First-principles data

According to r2SCAN meta-GGA, YZrBe$_2$Si$_2$ in P-3m1, no. 164 has a net magnetization of 0.00 Bohr magnetons per atom.

At the r2SCAN meta-GGA level, Ag$_3$Cu$_4$O$_8$ in P-1, no. 2 shows a net magnetization of 0.00 Bohr magnetons per atom.

According to r2SCAN meta-GGA, ScHf$_2$NbGe$_8$ in Imm2, no. 44 has a net magnetization of 0.00 Bohr magnetons per atom.

At the r2SCAN meta-GGA level, Ac$_2$GaAlO$_6$ in P2$_1$/m, no. 11 shows a net magnetization of 0.00 Bohr magnetons per atom.

According to r2SCAN meta-GGA, Hf$_{12}$Re$_5$Os$_4$Ag$_5$ in P4/mmm, no. 123 has a net magnetization of 0.00 Bohr magnetons per atom.

According to r2SCAN meta-GGA, LiZr$_3$Cd$_3$TlB$_4$ in P3m1, no. 156 has a net magnetization of 0.00 Bohr magnetons per atom.

At the r2SCAN meta-GGA level, ReB in Pnma, no. 62 shows a net magnetization of 0.00 Bohr magnetons per atom.

According to r2SCAN meta-GGA, Co7Al4Te2 in P4mm (remark: the magnetic order is undecided) has a net magnetization of 0.33 Bohr magnetons per atom.

According to r2SCAN meta-GGA, Y$_{24}$UMo$_3$O$_{48}$ in R-3, no. 148 has a net magnetization of 0.00 Bohr magnetons per atom.

According to r2SCAN meta-GGA, SrRhAsF in P4/nmm, no. 129 (remark: the magnetic order is undecided) has a net magnetization of 0.09 Bohr magnetons per atom.

According to HSEsol, Y2Ni2O7 in Fd-3m has a net magnetization of 0.00 Bohr magnetons per atom.

At the r2SCAN meta-GGA level, VS in P1 shows a net magnetization of 0.00 Bohr magnetons per atom.

At the r2SCAN meta-GGA level, Ti30WMo6N39 in P3 shows a net magnetization of 0.00 Bohr magnetons per atom.

According to r²SCAN+rVV10, Cs3CaSn2Br9 in P-3c1 has a net magnetization of 0.00 Bohr magnetons per atom.

According to r2SCAN meta-GGA, Sc$_{13}$S$_{16}$ in R-3m, no. 166 has a net magnetization of 0.00 Bohr magnetons per atom.

According to r²SCAN+U+rVV10, Co$_6$Ta$_2$Mo$_2$O$_{17}$ in R32, no. 155 has a net magnetization of 0.00 Bohr magnetons per atom.